{"formula": "gaseous Te(tBu)Cl", "case": "name: (tert-butyl)chlorotellurium", "xc": "ωB97X-D3(BJ)", "net atomic charge of tellurium in the Hirshfeld scheme [e]": 0.15, "q_Hirshfeld(tBu) [e]": 0.02, "net atomic charge of chlorine in the Hirshfeld scheme [e]": -0.16}